{"compound": "InGa₂PSb₂", "space_group": "Cm", "method": "LDA", "V/N [A^3/atom]": 26.6}
{"compound": "Al2CS", "space_group": "R3m", "system": "P substituting for S, 1 in 7", "method": "PBE", "lattice parameter a [Å]": 3.465, "unit-cell edge length c [Å]": 18.22, "mean dopant–neighbour distance over the 4 closest atoms [Å]": 2.338, "ΔV_atom/V_atom [%]": 0.245}
{"compound": "Ir₉Ag₂Cu", "space_group": "Pm", "method": "PBEsol", "D(E) averaged from about 0.4 eV below to about 0.4 eV above E_F [states/eV per atom]": 0.995}
{"compound": "ordered In₀.₇₅Ga₀.₂₅Te", "space_group": "Pm", "system": "two-dimensional crystal, 3-layer stack", "method": "LDA", "remark": "doubtful", "CBM depth below vacuum [eV]": 4.43}